ScMo3B4 (Amm2) by DFT-LDA → inverse absorption coefficient α⁻¹ at 30.4 nm from time-dependent density functional theory 8.4 nm, inverse absorption coefficient α⁻¹ at 58.4 nm from time-dependent density functional theory 7.7 nm, reflectance at a wavelength of 30.4 nm from time-dependent density functional theory 2.56 %, reflectance at a wavelength of 58.4 nm from time-dependent density functional theory 28.9 %
hydrogen bromide phase III by DFT-LDA → inverse absorption coefficient α⁻¹ at 30.4 nm from time-dependent density functional theory 142.2 nm, inverse absorption coefficient α⁻¹ at 58.4 nm from time-dependent density functional theory 15.5 nm, reflectance at a wavelength of 30.4 nm from time-dependent density functional theory 0.23 %, reflectance at a wavelength of 58.4 nm from time-dependent density functional theory 5.0 %, absorption length ratio L_abs(30.4 nm)/L_abs(58.4 nm) 9.1
SiP₂ (silicon diphosphide) (P4̄2₁m, No. 113) by DFT-LDA → inverse absorption coefficient α⁻¹ at 30.4 nm from time-dependent density functional theory 253.2 nm, inverse absorption coefficient α⁻¹ at 58.4 nm from time-dependent density functional theory 43.9 nm, reflectance at a wavelength of 30.4 nm from time-dependent density functional theory 0.20 %, reflectance at a wavelength of 58.4 nm from time-dependent density functional theory 7.9 %, absorption length ratio L_abs(30.4 nm)/L_abs(58.4 nm) 5.8
B2 C1 Re1 (C2/m, No. 12) by DFT-LDA → inverse absorption coefficient α⁻¹ at 30.4 nm from time-dependent density functional theory 37.4 nm, inverse absorption coefficient α⁻¹ at 58.4 nm from time-dependent density functional theory 6.0 nm, reflectance at a wavelength of 30.4 nm from time-dependent density functional theory 0.70 %, reflectance at a wavelength of 58.4 nm from time-dependent density functional theory 26.8 %
Be1 K4 P2 (R3̄m, No. 166) by r2SCAN meta-GGA → inverse absorption coefficient α⁻¹ at 30.4 nm from time-dependent density functional theory 63.4 nm, inverse absorption coefficient α⁻¹ at 58.4 nm from time-dependent density functional theory 22.3 nm, reflectance at a wavelength of 30.4 nm from time-dependent density functional theory 0.47 %, reflectance at a wavelength of 58.4 nm from time-dependent density functional theory 1.2 %, absorption length ratio L_abs(30.4 nm)/L_abs(58.4 nm) 2.8
rhombohedral LaAlO3 (R-3c) by r2SCAN meta-GGA → inverse absorption coefficient α⁻¹ at 30.4 nm from time-dependent density functional theory 22.4 nm, inverse absorption coefficient α⁻¹ at 58.4 nm from time-dependent density functional theory 7.3 nm, reflectance at a wavelength of 30.4 nm from time-dependent density functional theory 2.09 %, reflectance at a wavelength of 58.4 nm from time-dependent density functional theory 8.7 %
chalcopyrite zinc silicon phosphide by DFT-LDA → inverse absorption coefficient α⁻¹ at 30.4 nm from time-dependent density functional theory 67.2 nm, inverse absorption coefficient α⁻¹ at 58.4 nm from time-dependent density functional theory 30.4 nm, reflectance at a wavelength of 30.4 nm from time-dependent density functional theory 0.20 %, reflectance at a wavelength of 58.4 nm from time-dependent density functional theory 6.9 %, absorption length ratio L_abs(30.4 nm)/L_abs(58.4 nm) 2.2
orthorhombic barium chloride by DFT-LDA → inverse absorption coefficient α⁻¹ at 30.4 nm from time-dependent density functional theory 90.7 nm, inverse absorption coefficient α⁻¹ at 58.4 nm from time-dependent density functional theory 6.3 nm, reflectance at a wavelength of 30.4 nm from time-dependent density functional theory 0.59 %, reflectance at a wavelength of 58.4 nm from time-dependent density functional theory 19.4 %, absorption length ratio L_abs(30.4 nm)/L_abs(58.4 nm) 14.3
B2 Be1 C1 (R3̄m, No. 166) by DFT-LDA → inverse absorption coefficient α⁻¹ at 30.4 nm from time-dependent density functional theory 47.2 nm, inverse absorption coefficient α⁻¹ at 58.4 nm from time-dependent density functional theory 9.1 nm, reflectance at a wavelength of 30.4 nm from time-dependent density functional theory 0.82 %, reflectance at a wavelength of 58.4 nm from time-dependent density functional theory 21.5 %
Re2TcB4C (P-6m2) by DFT-LDA → inverse absorption coefficient α⁻¹ at 30.4 nm from time-dependent density functional theory 29.9 nm, inverse absorption coefficient α⁻¹ at 58.4 nm from time-dependent density functional theory 5.1 nm, reflectance at a wavelength of 30.4 nm from time-dependent density functional theory 0.74 %, reflectance at a wavelength of 58.4 nm from time-dependent density functional theory 43.2 %
MoB₃ (molybdenum triboride) (R3̄m, No. 166) by DFT-LDA → inverse absorption coefficient α⁻¹ at 30.4 nm from time-dependent density functional theory 12.9 nm, inverse absorption coefficient α⁻¹ at 58.4 nm from time-dependent density functional theory 6.5 nm, reflectance at a wavelength of 30.4 nm from time-dependent density functional theory 1.49 %, reflectance at a wavelength of 58.4 nm from time-dependent density functional theory 36.5 %
Be1 Cr1 P4 (P2/m, No. 10) by DFT-LDA → inverse absorption coefficient α⁻¹ at 30.4 nm from time-dependent density functional theory 136.2 nm, inverse absorption coefficient α⁻¹ at 58.4 nm from time-dependent density functional theory 18.7 nm, reflectance at a wavelength of 30.4 nm from time-dependent density functional theory 0.28 %, reflectance at a wavelength of 58.4 nm from time-dependent density functional theory 25.3 %, absorption length ratio L_abs(30.4 nm)/L_abs(58.4 nm) 7.3
Cl4 Eu1 Na1 (P1̄, No. 2) by DFT-LDA → inverse absorption coefficient α⁻¹ at 30.4 nm from time-dependent density functional theory 51.3 nm, inverse absorption coefficient α⁻¹ at 58.4 nm from time-dependent density functional theory 14.0 nm, reflectance at a wavelength of 30.4 nm from time-dependent density functional theory 0.41 %, reflectance at a wavelength of 58.4 nm from time-dependent density functional theory 5.0 %, absorption length ratio L_abs(30.4 nm)/L_abs(58.4 nm) 3.7
B4 Re1 U1 (Cmmm, No. 65) by DFT-LDA → inverse absorption coefficient α⁻¹ at 30.4 nm from time-dependent density functional theory 25.7 nm, inverse absorption coefficient α⁻¹ at 58.4 nm from time-dependent density functional theory 7.2 nm, reflectance at a wavelength of 30.4 nm from time-dependent density functional theory 1.62 %, reflectance at a wavelength of 58.4 nm from time-dependent density functional theory 22.7 %
CuAl2O4 (Fd-3m) by r2SCAN meta-GGA → inverse absorption coefficient α⁻¹ at 30.4 nm from time-dependent density functional theory 17.7 nm, inverse absorption coefficient α⁻¹ at 58.4 nm from time-dependent density functional theory 5.7 nm, reflectance at a wavelength of 30.4 nm from time-dependent density functional theory 1.42 %, reflectance at a wavelength of 58.4 nm from time-dependent density functional theory 19.6 %
Mo1 Ni1 P2 (P6₃/mmc, No. 194) by DFT-LDA → inverse absorption coefficient α⁻¹ at 30.4 nm from time-dependent density functional theory 14.4 nm, inverse absorption coefficient α⁻¹ at 58.4 nm from time-dependent density functional theory 9.2 nm, reflectance at a wavelength of 30.4 nm from time-dependent density functional theory 0.96 %, reflectance at a wavelength of 58.4 nm from time-dependent density functional theory 28.6 %
α-MoB2 (P6/mmm) by DFT-LDA → inverse absorption coefficient α⁻¹ at 30.4 nm from time-dependent density functional theory 10.1 nm, inverse absorption coefficient α⁻¹ at 58.4 nm from time-dependent density functional theory 6.3 nm, reflectance at a wavelength of 30.4 nm from time-dependent density functional theory 2.05 %, reflectance at a wavelength of 58.4 nm from time-dependent density functional theory 34.3 %
CaHfRh4Si4 (P4/mmm) by DFT-LDA → inverse absorption coefficient α⁻¹ at 30.4 nm from time-dependent density functional theory 14.6 nm, inverse absorption coefficient α⁻¹ at 58.4 nm from time-dependent density functional theory 12.9 nm, reflectance at a wavelength of 30.4 nm from time-dependent density functional theory 1.44 %, reflectance at a wavelength of 58.4 nm from time-dependent density functional theory 11.9 %
CsAlH₄ (cesium aluminum hydride) (I4₁/amd, No. 141) by DFT-LDA → inverse absorption coefficient α⁻¹ at 30.4 nm from time-dependent density functional theory 153.1 nm, inverse absorption coefficient α⁻¹ at 58.4 nm from time-dependent density functional theory 21.4 nm, reflectance at a wavelength of 30.4 nm from time-dependent density functional theory 0.18 %, reflectance at a wavelength of 58.4 nm from time-dependent density functional theory 3.6 %, absorption length ratio L_abs(30.4 nm)/L_abs(58.4 nm) 7.2
B4 C1 Re3 (P6̄m2, No. 187) by DFT-LDA → inverse absorption coefficient α⁻¹ at 30.4 nm from time-dependent density functional theory 42.1 nm, inverse absorption coefficient α⁻¹ at 58.4 nm from time-dependent density functional theory 4.9 nm, reflectance at a wavelength of 30.4 nm from time-dependent density functional theory 0.75 %, reflectance at a wavelength of 58.4 nm from time-dependent density functional theory 46.1 %
Be1 Li2 S4 Si1 (I4̄2m, No. 121) by DFT-LDA → inverse absorption coefficient α⁻¹ at 30.4 nm from time-dependent density functional theory 377.7 nm, inverse absorption coefficient α⁻¹ at 58.4 nm from time-dependent density functional theory 20.0 nm, reflectance at a wavelength of 30.4 nm from time-dependent density functional theory 0.20 %, reflectance at a wavelength of 58.4 nm from time-dependent density functional theory 9.5 %, absorption length ratio L_abs(30.4 nm)/L_abs(58.4 nm) 18.8
α-NaFeO2-type potassium bismuth sulfide by DFT-LDA → inverse absorption coefficient α⁻¹ at 30.4 nm from time-dependent density functional theory 49.2 nm, inverse absorption coefficient α⁻¹ at 58.4 nm from time-dependent density functional theory 22.3 nm, reflectance at a wavelength of 30.4 nm from time-dependent density functional theory 0.23 %, reflectance at a wavelength of 58.4 nm from time-dependent density functional theory 2.1 %, absorption length ratio L_abs(30.4 nm)/L_abs(58.4 nm) 2.2
Cl6 Na2 Th1 (P3̄1m, No. 162) by DFT-LDA → inverse absorption coefficient α⁻¹ at 30.4 nm from time-dependent density functional theory 73.2 nm, inverse absorption coefficient α⁻¹ at 58.4 nm from time-dependent density functional theory 13.8 nm, reflectance at a wavelength of 30.4 nm from time-dependent density functional theory 0.30 %, reflectance at a wavelength of 58.4 nm from time-dependent density functional theory 3.9 %, absorption length ratio L_abs(30.4 nm)/L_abs(58.4 nm) 5.3
TcRhSi2 (P21) by DFT-LDA → inverse absorption coefficient α⁻¹ at 30.4 nm from time-dependent density functional theory 16.9 nm, inverse absorption coefficient α⁻¹ at 58.4 nm from time-dependent density functional theory 8.4 nm, reflectance at a wavelength of 30.4 nm from time-dependent density functional theory 0.82 %, reflectance at a wavelength of 58.4 nm from time-dependent density functional theory 29.4 %
rhombohedral aluminum carbide by r2SCAN meta-GGA → inverse absorption coefficient α⁻¹ at 30.4 nm from time-dependent density functional theory 62.3 nm, inverse absorption coefficient α⁻¹ at 58.4 nm from time-dependent density functional theory 25.2 nm, reflectance at a wavelength of 30.4 nm from time-dependent density functional theory 0.44 %, reflectance at a wavelength of 58.4 nm from time-dependent density functional theory 12.1 %, absorption length ratio L_abs(30.4 nm)/L_abs(58.4 nm) 2.5
Cs1 Li2 P1 (Pmmn, No. 59) by DFT-LDA → inverse absorption coefficient α⁻¹ at 30.4 nm from time-dependent density functional theory 182.8 nm, inverse absorption coefficient α⁻¹ at 58.4 nm from time-dependent density functional theory 17.9 nm, reflectance at a wavelength of 30.4 nm from time-dependent density functional theory 0.16 %, reflectance at a wavelength of 58.4 nm from time-dependent density functional theory 3.7 %, absorption length ratio L_abs(30.4 nm)/L_abs(58.4 nm) 10.2
B4 C1 Mo5 (P4̄m2, No. 115) by DFT-LDA → inverse absorption coefficient α⁻¹ at 30.4 nm from time-dependent density functional theory 8.5 nm, inverse absorption coefficient α⁻¹ at 58.4 nm from time-dependent density functional theory 6.0 nm, reflectance at a wavelength of 30.4 nm from time-dependent density functional theory 2.3 %, reflectance at a wavelength of 58.4 nm from time-dependent density functional theory 34.6 %
Os1 Re1 (Pmma, No. 51) by r2SCAN meta-GGA → inverse absorption coefficient α⁻¹ at 30.4 nm from time-dependent density functional theory 28.3 nm, inverse absorption coefficient α⁻¹ at 58.4 nm from time-dependent density functional theory 3.7 nm, reflectance at a wavelength of 30.4 nm from time-dependent density functional theory 0.79 %, reflectance at a wavelength of 58.4 nm from time-dependent density functional theory 48.8 %
Cl6 Mg1 Se1 (R3̄, No. 148) by DFT-LDA → inverse absorption coefficient α⁻¹ at 30.4 nm from time-dependent density functional theory 297.7 nm, inverse absorption coefficient α⁻¹ at 58.4 nm from time-dependent density functional theory 10.3 nm, reflectance at a wavelength of 30.4 nm from time-dependent density functional theory 0.37 %, reflectance at a wavelength of 58.4 nm from time-dependent density functional theory 11.7 %, absorption length ratio L_abs(30.4 nm)/L_abs(58.4 nm) 29.0
Bi1 Rb1 S2 (R3̄m, No. 166) by DFT-LDA → inverse absorption coefficient α⁻¹ at 30.4 nm from time-dependent density functional theory 50.2 nm, inverse absorption coefficient α⁻¹ at 58.4 nm from time-dependent density functional theory 15.6 nm, reflectance at a wavelength of 30.4 nm from time-dependent density functional theory 0.19 %, reflectance at a wavelength of 58.4 nm from time-dependent density functional theory 3.7 %, absorption length ratio L_abs(30.4 nm)/L_abs(58.4 nm) 3.2
Li2Mo3Ir15 (Cmmm) by r2SCAN meta-GGA → inverse absorption coefficient α⁻¹ at 30.4 nm from time-dependent density functional theory 10.9 nm, inverse absorption coefficient α⁻¹ at 58.4 nm from time-dependent density functional theory 3.9 nm, reflectance at a wavelength of 30.4 nm from time-dependent density functional theory 2.25 %, reflectance at a wavelength of 58.4 nm from time-dependent density functional theory 31.3 %
B4 Mo1 Os1 (P6̄m2, No. 187) by DFT-LDA → inverse absorption coefficient α⁻¹ at 30.4 nm from time-dependent density functional theory 14.5 nm, inverse absorption coefficient α⁻¹ at 58.4 nm from time-dependent density functional theory 5.9 nm, reflectance at a wavelength of 30.4 nm from time-dependent density functional theory 1.65 %, reflectance at a wavelength of 58.4 nm from time-dependent density functional theory 40.6 %